Computed values

compound & space group & system & theory & result \\
\hline
V6RuPd & Pm-3 & - & PBEsol & Voigt-Reuss-Hill Poisson ratio ν_VRH 0.303; aggregate compressional wave velocity VP 6.778 km s⁻¹; isotropic aggregate VS 3.604 km s⁻¹; elastic-constant Debye temperature TD 506.8 K \\
MgGeSb2 & I-42d & external pressure of 1.5 GPa & PBEsol+D3(BJ) & min. optical phonon freq. at Γ (imag. as negative) 23.65 cm-1 \\
Al7As5Sb2 & I-4m2 & - & LDA & hole effective mass (harmonic mean over directions) 0.227 m_0 \\
In2GaTe3 & P-3m1 & (0001) in-plane biaxial strain of +2% & r²SCAN & ρ(300 K) 44 μΩ cm \\